Calculated properties

Task: estimate the HSE06 with spin–orbit coupling result for electrons in the conduction band of La6Ge3S14 [P3].
Answer: Seebeck coefficient at 900 K (doping 1e+18 per cm³) -642 μV/K, Seebeck coefficient at 900 K (doping 1e+19 per cm³) -444 μV/K, Seebeck coefficient at 900 K (doping 1e+20 per cm³) -248 μV/K and Seebeck coefficient at 900 K (doping 1e+21 per cm³) -80 μV/K

Q: What does r²SCAN with spin–orbit coupling give for holes in Zn5Al2S8 [I-4m2]?
A: The Seebeck coefficient at 900 K (doping 1e+18 per cm³) is 798 μV/K, the Seebeck coefficient at 900 K (doping 1e+19 per cm³) is 600 μV/K, the Seebeck coefficient at 900 K (doping 1e+20 per cm³) is 402 μV/K and the Seebeck coefficient at 900 K (doping 1e+21 per cm³) is 206 μV/K.

Q: What does HSE06 with spin–orbit coupling give for hole-type charge carriers in magnesium tungsten oxide (Mg3WO6) [R-3] (remark: The holes are so heavy that they may hop rather than move in bands, which the calculation assumes)?
A: The Seebeck coefficient at 900 K (doping 1e+18 per cm³) is 844 μV/K, the Seebeck coefficient at 900 K (doping 1e+19 per cm³) is 646 μV/K, the Seebeck coefficient at 900 K (doping 1e+20 per cm³) is 447 μV/K and the Seebeck coefficient at 900 K (doping 1e+21 per cm³) is 248 μV/K.

Task: estimate the HSE06 with spin–orbit coupling result for electrons in ThTi2O6 [C2/c].
Answer: Seebeck coefficient at 900 K (doping 1e+18 per cm³) -850 μV/K, Seebeck coefficient at 900 K (doping 1e+19 per cm³) -652 μV/K, Seebeck coefficient at 900 K (doping 1e+20 per cm³) -454 μV/K and Seebeck coefficient at 900 K (doping 1e+21 per cm³) -256 μV/K

Task: estimate the r²SCAN with spin–orbit coupling result for hole-type charge carriers in MgAl2Te2Se2 [C2].
Answer: Seebeck coefficient at 900 K (doping 1e+18 per cm³) 736 μV/K, Seebeck coefficient at 900 K (doping 1e+19 per cm³) 538 μV/K, Seebeck coefficient at 900 K (doping 1e+20 per cm³) 341 μV/K and Seebeck coefficient at 900 K (doping 1e+21 per cm³) 146 μV/K

Q: What does r²SCAN with spin–orbit coupling give for hole-type charge carriers in Ag2ZnSiTe4 [I-4] (remark: The undoped crystal's own electrons and holes change the coefficient by 10 μV/K or more up to 10¹⁸ per cm³ at 900 K, and the second set's often at heavier doping and lower temperature too. Those values hang on the gap, and on giving electrons and holes the same relaxation time. r2SCAN usually makes a gap too narrow. HSE06 gives these bands a gap of 1.38 eV)?
A: The Seebeck coefficient at 900 K (doping 1e+18 per cm³) is 597 μV/K, the Seebeck coefficient at 900 K (doping 1e+19 per cm³) is 428 μV/K, the Seebeck coefficient at 900 K (doping 1e+20 per cm³) is 244 μV/K and the Seebeck coefficient at 900 K (doping 1e+21 per cm³) is 103 μV/K.

Task: estimate the r²SCAN with spin–orbit coupling result for electrons in the conduction band of hexagonal elpasolite Cs2NaAlF6.
Answer: Seebeck coefficient at 900 K (doping 1e+18 per cm³) -540 μV/K, Seebeck coefficient at 900 K (doping 1e+19 per cm³) -343 μV/K and Seebeck coefficient at 900 K (doping 1e+20 per cm³) -160 μV/K

Task: estimate the r²SCAN with spin–orbit coupling result for holes in YF3 [Cmcm].
Answer: Seebeck coefficient at 900 K (doping 1e+18 per cm³) 919 μV/K, Seebeck coefficient at 900 K (doping 1e+19 per cm³) 721 μV/K, Seebeck coefficient at 900 K (doping 1e+20 per cm³) 522 μV/K and Seebeck coefficient at 900 K (doping 1e+21 per cm³) 325 μV/K